| Compound | System | Theory | Remark | Segregation energy from a substitutional site in bulk Ru (negative if bound) [eV] |
|---|---|---|---|---|
| Mg-doped Σ7 (21-30)[0001] symmetric tilt grain boundary of hcp Ru | substituting on the most open Ru site, one solute atom per 0.61 nm² | r2SCAN | this method missed its lab check | -1.65 |